formula  space group  functional  Te 5p-band center vs. VBM (occupied states) [eV]  per-atom electron population of the occupied Se(4p) states  Se 4p-band center vs. VBM (occupied states) [eV]
Ga2 Se2 Sr1 Te2  Cccm  r2SCAN+rVV10  -1.84  4.7  -2.16